Calculated properties

Compound	Case	Functional	Remark	Stable charge q for EF at the VBM of orthorhombic HfO2 [e]	Stable charge q for EF at the CBM of orthorhombic HfO2 [e]
hydrogen interstitial near the interface between orthorhombic HfO2(100) and amorphous SiO2	4.0 Å into the orthorhombic HfO2 from interface 2, bonded to 1 O at charge +1, bonded to 3 Hf at charge -1	HISS	one site in one model; shallow levels aren't counted	1	-1
O vacancy near the interface of orthorhombic HfO2(100) on amorphous Al2O3	1.3 Å into the amorphous Al2O3 from interface 1, at a site bonded to 3 Al	HISS	one site in one model; shallow levels aren't counted; includes a wider rearrangement of the stack; a lower structure may be missing	2	0.00